DFT results

At the r²SCAN molecular dynamics level, the recoil ejection of SF2 from the surface of MoS₂ monolayer after addition of F at an areal density of 1.4 per square nanometre (single trajectory, recoil energy 2.554 eV, whole SF₂ group kicked along the outward surface normal, 3 S–Mo bonds to the surface, group's S atom 1.35 Å below the topmost atom, 1.40 nm² cell, 0 K) (remark: may be off, as the trajectory didn't conserve energy well) shows a kinetic energy of the SF2 along the normal (at 24.39 fs) of 1.07 eV, a kinetic energy of the SF2 along the normal (at 83.23 fs) of 0.09 eV, a kinetic energy of the SF2 along the normal (at 151.88 fs) of 0.30 eV and a kinetic energy of the SF2 along the normal (at 204.19 fs) of 0.38 eV.